DFT results

SrAl2SiO3N2 (P212121) / DFT-HSE06 / calculated direct band gap: 5.29 eV / bandgap calculated with spin–orbit coupling (SOC): 5.29 eV